When ScMgAg2 (P4/mmm) is calculated with r²SCAN, the PDOS(E_F) of scandium 3d orbitals per eV per atom of Sc is 1.12 and the PDOS(E_F) of silver 4d orbitals per eV per atom of Ag is 0.055. When YSc2Al9 (P4/mmm) is calculated with r²SCAN, the PDOS(E_F) of yttrium 4d orbitals per eV per atom of Y is 0.43, the PDOS(E_F) of scandium 3d orbitals per eV per atom of Sc is 0.51 and the PDOS(E_F) of aluminum 3p orbitals per eV per atom of Al is 0.17.